Computed values

* Al3Ta (I4/mmm), interstitial N next to a vacancy of Al, vacancy on the 4d Al site, D022 structure: PBEsol (remark: not checked against measurements) defect formation energy relative to the lowest-energy N site at the Al-rich limit where a native defect becomes spontaneous 2.57 eV, defect formation energy relative to the lowest-energy N site at the Ta-rich limit where a native defect becomes spontaneous 0.59 eV, defect formation energy relative to the lowest-energy N site, with chemical potentials halfway between their extremes 1.06 eV